DFT results

The band of the wag of H bonded to Hf and Si (mixed with the bend of OH bonded to two Hf; the lower in wavenumber of 2 such; one mode per cell) at the reacting site after the step O-H* + SiH3(NSi2H6) → O-SiH3* + disilazane on hydroxylated (-111) surface of monoclinic HfO2 with 2.3 terminal OH/nm² and 2.3 bridging OH/nm² (computational cell 1.3 nm² in area) was studied in r2SCAN+rVV10 (remark: not checked against measurements; the product may have lower forms), where its IIR per cell (E ⊥ surface) equals 12 km/mol.

Within ωB97M-V/C-PCM//B3LYP-D4, Ta–O bond cleavage in TaO(OH)2-OTaO(OH)2 (a cluster model of Ta2O5) by H2SO4 in aqueous solution (explicit solvation by 3 extra waters, 1 molar etchant in preassociated form, bond from metal to entering group formed first) (remark: this method missed its lab check; the metal has fewer neighbors than in many solids, so may react far more easily than its film; the metal may hold too few waters; ωB97M-V's barriers on metals are below measured ones; forms with a further bridge, which can be much lower, were left out) is found to have a per-bond log10 TST rate (rate in s⁻¹) for 1 M preassociated etchant at T = 25 °C of -1.4.

The band of the Si-O stretch of OH bonded to Si (mixed with the motion of the slab's own bonds; bend of OH bonded to Si; the lower in wavenumber of 2 such; one mode per cell) at the reacting site before the step Zn-O-H* + Hf(NMe2)4 → Zn-O-Hf(NMe2)3* + HNMe2 (earlier: ZnMe2 binds at O-H and loses Me as CH4, then H2O replaces the grafted group's Me with OH, releasing CH4) on low-cristobalite SiO2(101) (single-silanol coverage: 4.9 nm⁻²) (computational cell 1.6 nm² in area) was studied in rev-vdW-DF2 (remark: such values missed their lab check in r2SCAN+rVV10), where its harmonic frequency equals 881 1/cm.

Mn on Ga's site next to interstitial Be in wurtzite GaN in P63mc (charge +2, Cs symmetry, local vibrational mode: the 2nd highest of 7) was studied in r2SCAN, where its harmonic vibrational frequency equals 820 1/cm.

Within HSE06 (partly with r2SCAN force constants) + T-matrix and Boltzmann transport, interstitial N in zinc-blende InP in F-43m (neutral, 1 unpaired electron, 1e20 defects/cm³) (remark: the same calculation in r2SCAN missed its lab check; leaves out scattering by the defect's spin or reorientation; from a small supercell, whose images affect the defect strongly; rough, as an atom is too loosely held to be harmonic) is found to have a ⟨τph-def⁻¹⟩ at 0.5 THz of 0.069 ns⁻¹, a ⟨τph-def⁻¹⟩ at 1 THz of 1.9 ns⁻¹, a ⟨τph-def⁻¹⟩ at 1.5 THz of 52 ns⁻¹, a ⟨τph-def⁻¹⟩ at 2 THz of 51 ns⁻¹ and a ⟨τph-def⁻¹⟩ at 3 THz of 49 ns⁻¹.

Os_Ti in rutile TiO2 in P42/mnm, tetragonal (charge 0, spin 1, about D2h symmetry, nucleus: Ti with 6 O at 1.92 to 1.97 Å, 3.59 Å from the atom with the most spin, mean of 4 alike) was studied in PBEsol on HSE06 geometries (remark: not checked against measurements), where its ⁴⁷Ti quadrupolar coupling constant equals -11.4 MHz.

An In atom (with a share of the trapped electrons; neighbours O at 2.14, 2.18, 2.19, 2.19 and 2.38 Å; nearest metal In at 2.79 Å; 2.05 Å from the defect) at an O vacancy (charge 0; the missing O was bonded to 4 In; nearest metals In at 2.0 Å, In at 2.1 Å, In at 2.5 Å, In at 2.7 Å and Ga at 3.4 Å) in a-InGaZnO (In:Ga:Zn = 4:1:1) was studied in LAK ΔSCF on r2SCAN geometries (remark: not checked against measurements; a learned potential made the glass), where its In 3d binding energy relative to the average for indium in the defect-free film equals -0.28 eV.

Within r2SCAN on HSE06 geometries, the Li_Mg-N_O complex in rocksalt MgO (charge +3, spin 1/2, about Cs symmetry, nucleus: Mg with 6 O at 1.97 to 2.15 Å and 1 N at 2.46 Å, 2.46 Å from the atom with the most spin) is found to have an e²qQ/h for ²⁵Mg of 2.94 MHz and a Voronoi spin population of the atom of 0.004 electrons.

Within HISS + transition-state theory with r2SCAN prefactors, oxygen vacancy in 2:1:3 amorphous In-Ga-Zn oxide (In:Ga:Zn cation ratio) (mean across sites) (remark: a learned potential made the glass; not checked against measurements; leaves out hops that are too fast for the theory, which lowers the mean) is found to have a log10(rate/s⁻¹) at T = 400 °C, vacancy migration by the lowest-barrier single hop, charge +2 of 7.7.

the reaction CH3I* → CH3* + I* on Si-terminated ZrSi2(021) (axes c < a < b) was studied in harmonic transition-state theory on RPBE//rev-vdW-DF2, where its log10 kf(200 °C) in s⁻¹ equals 3.7, its log10 kf(300 °C) in s⁻¹ equals 5.3, its log10 kf(400 °C) in s⁻¹ equals 6.4, its log10 of the backward rate constant in site⁻¹ s⁻¹ at 300 °C and unit coverages equals -11.0 and its log10 of the probability of reaction per surface impingement from the gas at 300 °C equals -9.4.

Within r2SCAN, cleavage on the (110) plane of BaSnO3 in Pm-3m (cubic perovskite structure, a cut that shares one atomic plane's atoms between the two sides, with O outermost on both sides) (remark: this cut was chosen for its relaxed work, and a flat one may break fewer bonds; on a k-mesh that may miss the band edges) is found to have a calculated Eg with the two halves rigidly pulled apart by 1.05 Å of 0.71 eV, a calculated Eg with the two halves rigidly pulled apart by 1.4 Å of 0.65 eV, a calculated Eg with the two halves rigidly pulled apart by 1.9 Å of 0.48 eV, a calculated Eg with the two halves rigidly pulled apart by 2.6 Å of 0.40 eV and a calculated Eg with the two halves rigidly pulled apart by 3.6 Å of 0.39 eV.

Ge_Se in zincblende ZnSe was studied in DD-RSH-CAM (remark: a further charge may be stable), where its q_max (stable charge states) equals 4 e.